Simulation summary

InGaZnO₄ with an amorphous structure, O atom (bonded to 1 In, 1 Ga and 1 Zn; 2.71 Å from the defect) at an O vacancy holding two H (charge 0; as two H on metals; the missing O was bonded to 1 In, 1 Ga and 1 Zn; nearest metals Ga at 1.9 Å, Zn at 2.3 Å, In at 2.5 Å, Ga at 2.8 Å and Ga at 3.1 Å) | r²SCAN (remark: not checked against measurements; a learned potential made the glass; includes a lasting rearrangement of the glass; with the core hole its sign may differ) | initial-state O 1s binding-energy shift (relative to its element's mean in the defect-free film) 0.23 eV | initial-state O 1s binding-energy shift (relative to the same atom without the defect) -0.06 eV